WC run on SiC (Cm, #8), (0 1 0) surface plane, film thickness 7.4 Å (remark: doubtful: it includes the strain energy of another functional's geometry) finished: surface energy = 1.4 J/m² [experiment: SiC (hexagonal, P63mc): mean surface energy 3 J/m²]
HSEsol+SOC run on Zr2PdAl3 (P63/mmc), (10-10) surface, 9.2 Å film (remark: doubtful: it includes the strain energy of another functional's geometry) finished: surface energy = 1.9 J/m²
r2SCAN+SOC run on ZrTa5Ru6 intermetallic (P2/m, #10), (0 0 1) surface plane, film thickness 13.6 Å (remark: doubtful: it includes the strain energy of another functional's geometry) finished: surface energy = 2.3 J/m²
r2SCAN meta-GGA run on AgZn4 intermetallic (I4/m, #87), (1 1 0) surface plane, film thickness 13.0 Å finished: surface energy = 1.1 J/m²
DFT-LDA run on Nb6WMo5 (Immm), (001) surface, 6.8 Å film (remark: doubtful: it includes the strain energy of another functional's geometry) finished: surface energy = 3.2 J/m²
HISS+SOC run on CsHS2O7 (P-1, #2), (0 1 0) surface plane, film thickness 7.6 Å (remark: doubtful: it includes the strain energy of another functional's geometry) finished: surface energy = 0.1 J/m²
r2SCAN+D3(BJ)-ATM run on GaAl2AsSb2 (I-4m2, #119), (1 0 0) surface plane, film thickness 6.4 Å finished: surface energy = 0.8 J/m²
HSE06 hybrid DFT run on magnesium mercury zinc telluride MgHg2Zn2Te5 (Imm2, #44), (1 0 0) surface plane, film thickness 6.7 Å finished: surface energy = 0.2 J/m²